In5Al2Sb7 (space group I-4m2) | r2SCAN | mh* (harmonic average over directions): 0.081 m_e